First-principles data

Task: estimate the LDA result for a two-dimensional structure of SnTe.
Answer: EA 3.67 eV

Task: estimate the HSE06 result for Ga<sub>4</sub>SiC<sub>4</sub> (P6<sub>3</sub>mc).
Answer: mean atomic volume 11.9 Å³/atom